thermal ALD of NiSi on Ni/Si-terminated NiSi(111) from Ni(dmap)2, then SiCl4, then H2, doses: 10 Pa for 2 s then 100 Pa for 10 s then 100 Pa for 10 s, with 5 s purges, dmap: 1-dimethylamino-2-propoxide; a mean-field microkinetic model on optB88-vdW//rev-vdW-DF2 (worse than guessing on published processes) (remark: this model missed its lab check; the precursor already loosens a ligand as it lands; the model has no sink for the precursor's carbon, so any that stays limits growth; saturation is unsure, as dense layers rebuild the surface; no growth of NiSi, with solid SiO2 favoured; that may be false, as this functional puts deposition too far uphill; not yet steady); net Ni growth per cycle (300 °C): 0.014 atoms/nm²; net Si growth per cycle (300 °C): 0.00 atoms/nm²
thermal ALD of Ni2Si on Ni-terminated δ-Ni2Si(100) (axes b < a < c) from Ni(CH2CHCH2)Cp, then SiH4, doses: 10 Pa for 2 s then 100 Pa for 10 s, with 5 s purges; a mean-field microkinetic model on rev-vdW-DF2 (worse than guessing on published processes) (remark: this model missed its lab check; growth from the precursor alone may be false; the precursor already loosens a ligand as it lands; the model has no sink for the precursor's carbon, so any that stays limits growth; saturation is unsure, as dense layers rebuild the surface; no growth of Ni2Si, with solid C favoured; that may be false, as this functional puts deposition too far uphill); net Ni growth per cycle (400 °C): 0.00 atoms/nm²; net Si growth per cycle (400 °C): 0.00 atoms/nm²
thermal ALD of NiSi2 on Si-terminated NiSi2(111) from NiCp2, then SiH3CH3, doses: 10 Pa for 2 s then 100 Pa for 10 s, with 5 s purges; a mean-field microkinetic model on optB88-vdW//rev-vdW-DF2 (worse than guessing on published processes) (remark: this model missed its lab check; growth from the precursor alone may be false; the model has no sink for the precursor's carbon, so any that stays limits growth; saturation is unsure, as dense layers rebuild the surface; no growth of NiSi2, with solid SiC favoured; that may be false, as this functional puts deposition too far uphill); net Ni growth per cycle (100 °C): 0.00 atoms/nm²; net Si growth per cycle (100 °C): 0.00 atoms/nm²